[SevenNet-0 (machine-learned potential)] TiAuZn₂ [P4/mmm, tetragonal] (remark: without LO-TO splitting): highest-frequency Γ mode without LO–TO splitting = 202 cm⁻¹
[SevenNet-l3i5 (machine-learned potential)] PdAg₃N [Pm3̄m, cubic] (remark: without LO-TO splitting): highest-frequency Γ mode without LO–TO splitting = 597 cm⁻¹
[LDA] Ti₆PtPd [Pm3̄, cubic]: mean atomic volume = 15.1 Å³ per atom
[LDA] W₂Mo₂Ru₃Pt [Cmm2, orthorhombic] (remark: doubtful: it includes the strain energy of another functional's geometry): formation energy = -0.07 eV atom⁻¹
[PET-OMat-S (machine-learned potential)] BaRhAl₂ [R3̄m, rhombohedral]: formation energy = -0.56 eV atom⁻¹
[PBEsol] B2 RhY: bulk modulus K = 122 GPa
[PBEsol] Co₈Al₃C [P422, tetragonal]: formation energy = 0.15 eV atom⁻¹
[AM05] CaNiZn [Imma, orthorhombic], using the CaNiAu cell parameters: DOS near E_F (about ±0.2 eV) = 0.679 states/eV per atom
[LDA] HfRu₄Pt [F4̄3m, cubic]: DOS near E_F (about ±0.2 eV) = 1.583 states/eV per atom
[r²SCAN] BaFe₂C₂ [I4/mmm, tetragonal], +3% biaxial strain parallel to (001): DOS near E_F (about ±0.2 eV) = 0.488 states/eV per atom, ΔE vs. the undeformed cell = 25.75 meV/atom, average in-plane stress (tensile positive) = 9.809 GPa
[TPSS] scheelite-type ZrGeO₄, +0.75% biaxial strain parallel to (001): computed electronic band gap = 4.14 eV
[PBEsol+SOC] Zr₂As [I4/mmm, tetragonal]: DOS near E_F (about ±0.2 eV) = 0.620 states/eV per atom
[r²SCAN] TiNb2Pt [P42/mmc]: formation energy = -0.57 eV atom⁻¹
[r²SCAN] TaNb₂Mo₅ [I4/mmm, tetragonal], -0.5% biaxial strain parallel to (001): unit-cell parameter a = 4.505 Å, cell length c = 12.86 Å, crystal density = 10.78 g/cm³, avg. NN distance r_NN = 2.760 Å, shortest Ta nearest-neighbour distance = 2.757 Å, d_max from Ta to its first coordination shell = 2.757 Å
[r²SCAN] gamma-Mg₂SiO₄, under biaxial strain of +3% in the (110) plane, other dimensions fixed: ΔE vs. the undeformed cell = 23.04 meV/atom, average in-plane stress (tensile positive) = 12.30 GPa
[PET-OMAD-S (machine-learned potential)] MgTaPd₆ [P4/mmm, tetragonal]: mean atomic volume = 14.9 Å³ per atom
[PET-MAD-S 1.6 (machine-learned potential)] Pt₃Li₂ [P3̄m1, trigonal]: bulk modulus K = 127 GPa
[MACE-MPA-0 (machine-learned potential)] Rb₂KTcO₄ [I4̄, tetragonal] (remark: without LO-TO splitting): highest-frequency Γ mode without LO–TO splitting = 716 cm⁻¹
[r²SCAN] Mg2Si2As3P [C2]: average distance d_avg from P to the 2 nearest atoms = 2.259 Å, average distance d_avg from As to the 2 nearest atoms = 2.357 Å
[LDA] NiRh2 [Immm] (remark: doubtful: it includes the strain energy of another functional's geometry): formation energy = 0.05 eV atom⁻¹
[LDA] Heusler Co₂MnSb, pressurized to 1.5 GPa: mean atomic volume = 12.4 Å³ per atom
[HSE06] Nb2AgC [R-3m]: computed electronic band gap = 0.00 eV
[r²SCAN] MgCd₂Sn₂Se₅ [R3m, rhombohedral]: unit-cell parameter a = 4.087 Å, cell length c = 50.28 Å, crystal density = 6.037 g/cm³, avg. NN distance r_NN = 2.870 Å
[r2SCAN+D3(BJ)] Al₂Ga₂TeSe₂S [Pm, monoclinic]: formation energy = -0.72 eV atom⁻¹